Simulation summary

When Si(100)-(2×1) with one OH and one H on each dimer (OH all on the same side of the row) and adsorbed SiH3 (coverage 0.85 per nm², reacted: SiOH4 (with OH from the surface, unbound)) is calculated with ωB97M-V//r²SCAN+rVV10 (remark: not checked against measurements; other products may be lower), the reactive adsorption energy from the gas (negative if exothermic) is -1.09 eV.
We ran HSE06-D3//r²SCAN+rVV10 on CN on α-cristobalite SiO2(101) with 4.9 single silanols per nm² (coverage 0.61 per nm², reacted: CHNO (with OH from the surface, on Si)) (remark: the same calculation in r2SCAN+rVV10 missed its lab check; other products may be lower) and found that its reactive adsorption energy from the gas (negative if exothermic) is -1.88 eV.